Simulation summary

When a (111)-oriented slab of platinum (~9 Å thick, outermost Pt replaced by Pd) is calculated with HISS, the computed band-gap energy is 0.00 eV.
When the (100) surface of Cu3SbTe4 in I-42m (6.0 Å film) is calculated with HSE, the D(E) averaged from about 0.2 eV below to about 0.2 eV above EF is 0.335 states/eV per atom.
We ran HSE on a neutral Ti-on-Y antisite defect in Mg6YTi in P4/mmm, tetragonal (supercell of 32 atoms) and found that its D(E) averaged from about 0.4 eV below to about 0.4 eV above EF is 0.449 states/eV per atom, its near-EF spin polarization is -16.94 %, its net spin magnetisation per cell is 11.2 μ_B and its highest spin magnetic moment among all atomic sites is 1.852 μ_B.
When Sr6MgAg in I4/mmm is calculated with MACE-MPA-0 (machine-learned potential), the heat of formation is -0.06 eV/atom.
When the neutral O self-interstitial in BaOsTeO6 in P312, trigonal (supercell of 27 atoms) is calculated with r²SCAN, the computed widest gap in the density of states around EF is 0.403 eV and the computed electronic gap between occupied and empty levels is 0.403 eV.
We ran r2SCAN+D3(BJ)-ATM on the (100) surface of BaAgGa3 in I4mm (9.0 Å film) and found that its vacuum work function is 3.38 eV.
When Ga3Al2As3PSb in C2 is calculated with HSE, the heat of formation is -0.46 eV/atom.
When ScCuOS in P4/nmm, tetragonal is calculated with HISS, the computed smallest valence-to-conduction band gap at the same k-point is 3.371 eV and the harmonic mean of the directional hole effective masses is 0.742 m_e.
When a neutral vacancy on the S sublattice (next to 2 Sn and 1 Zr) in ZrSnS4 in C2/m, monoclinic (pure-element reservoirs, 36-atom supercell) is calculated with MACE-MPA-0+D3(BJ) (machine-learned potential), the ΔEf is 1.89 eV.
We ran DFT-LDA on Cs2MgFeH6 in P-3m1, trigonal and found that its computed band-gap energy is 1.29 eV.
We ran GGA-PBEsol on a Zn-for-Pt substitution in A15 Mo3Pt (substituted fraction x = 1/8) and found that its D(E) averaged from about 0.4 eV below to about 0.4 eV above EF is 0.925 states/eV per atom.
We ran r2SCAN+SOC on IrPd3(100) surface in I4/mmm, tetragonal (7.8 Å slab) and found that its vacuum work function is 5.17 eV.